Calculated properties

| crystal | case | functional | remark | total ionization cross section at an incident electron energy of 70 eV [Å²] | total ionization cross section at an incident electron energy of 100 eV [Å²] | total ionization cross section at an incident electron energy of 200 eV [Å²] | total ionization cross section at an incident electron energy of 500 eV [Å²] | total ionization cross section at an incident electron energy of 1000 eV [Å²] |
|---|---|---|---|---|---|---|---|---|
| gaseous RuCl | name: ruthenium monochloride | binary-encounter-Bethe (BEB) theory on G0W0 levels//ωB97X-D3(BJ) | not checked against measurements | 11.0 | 10.6 | 8.30 | 4.85 | 2.94 |
| gaseous Co(SiH3)(CO)2 | name: dicarbonyl(silyl)cobalt | binary-encounter-Bethe (BEB) theory on G0W0 levels//ωB97X-D3(BJ) | not checked against measurements; a ground state's spin is unsure | 14.2 | 14.2 | 12.1 | 7.63 | 4.79 |